Calculated properties

TASK gives an S vacancy with added H near the interface of h-BN on monolayer MoS2 (1.5 Å into the monolayer MoS2 from interface 1) (remark: one site in one model; includes a wider rearrangement of the stack; the same calculation in HSE06 missed its lab check) a thermodynamic charge transition level ε(+1/0) relative to the valence band maximum of monolayer MoS2 of 0.59 eV and a thermodynamic charge transition level ε(0/-1) relative to the valence band maximum of monolayer MoS2 of 1.28 eV. TASK predicts that Mo substituting for Si near the interface of amorphous SiO2 on single-layer MoS2 (4.2 Å into the amorphous SiO2 from interface 2, at a site bonded to 4 O) (remark: one site in one model; the same calculation in HSE06 missed its lab check) has a thermodynamic charge transition level ε(+1/0) relative to the valence band maximum of monolayer MoS2 of 0.44 eV. HSE06+D3(BJ) gives V_S + N near the interface of amorphous Al2O3 on single-layer MoS2 (1.5 Å into the monolayer MoS2 from interface 1) (remark: one site in one model; this method missed its lab check) a thermodynamic charge transition level ε(+1/0) relative to the valence band maximum of monolayer MoS2 of 0.23 eV and a thermodynamic charge transition level ε(0/-1) relative to the valence band maximum of monolayer MoS2 of 0.87 eV. HISS predicts that V_O + N near the interface of amorphous HfO2 on single-layer MoS2 (1.1 Å into the amorphous HfO2 from interface 1) (remark: one site in one model; the defect moves or rebonds away from this site; the same calculation in HSE06 missed its lab check) has a thermodynamic charge transition level ε(+3/+1) relative to the valence band maximum of monolayer MoS2 of 0.72 eV.